DFT results

Hf0.5Zr0.5O2 in the polar orthorhombic Pca2_1 phase, (001)-oriented film, ε = +3% (biaxial), one Hf16Zr16O64 special quasirandom structure, monodomain, x1 along the long cell axis, x3 along P referenced to fluorite; PBEsol (remark: not checked against measurements); e33 piezoelectric coefficient -2.46 C/m2; e31 piezoelectric coefficient -3.84 C/m2; e32 piezoelectric coefficient -2.28 C/m2; e15 piezoelectric coefficient -0.79 C/m2; e24 piezoelectric coefficient 0.39 C/m2
mono-H-terminated Si(111), one H per top-layer Si, etch step (*Si)SiH3 + H2O(g) → *SiH + SiH3(OH)(g) (H2O breaking the last Si-Si back bond), 1.15 nm² slab cell; transition-state theory on rev-vdW-DF2//r2SCAN+rVV10 (remark: r2SCAN+rVV10 missed its lab check on barriers); log10 of the gas-surface reaction rate per open site in s⁻¹ at 1 Torr and 25 °C, gas phase as the initial state -19.0; log10 of the gas-surface reaction rate per open site in s⁻¹ at 1 Torr and 250 °C, gas phase as the initial state -9.9; log10 of the gas-surface reaction rate per open site in s⁻¹ at 1 Torr and 600 °C, gas phase as the initial state -4.9; log10 of the surface reaction rate constant in s⁻¹ at 25 °C, from the adsorbed state -12.1
reaction CH3C(O)OOH + Si(SiH3)(OSiH3)3 → CH3COOH + Si(OSiH3)4 in aqueous solution, non-ionized species at 1 mol·L⁻¹ in pure water, solvent not modeled explicitly; PBE0-D3(BJ)/SMD//B3LYP-D4 (remark: checked against only a few measurements); ΔG at 25 °C -520.8 kJ mol⁻¹
ferroelectric orthorhombic phase of HfO2 with 12.5% Ce on cation sites, the dopants filling neighbouring cation layers perpendicular to [010] one after another, no applied stress, Hf28Ce4O64 model cell, single-domain crystal, axis convention: 1 the longest axis, 3 parallel to P on the fluorite-referenced branch; HSE06 (remark: not checked against measurements); second-order elastic constant C11 344 GPa; second-order elastic constant C22 409 GPa; second-order elastic constant C33 401 GPa; second-order elastic constant C23 137 GPa; second-order elastic constant C13 107 GPa; second-order elastic constant C12 137 GPa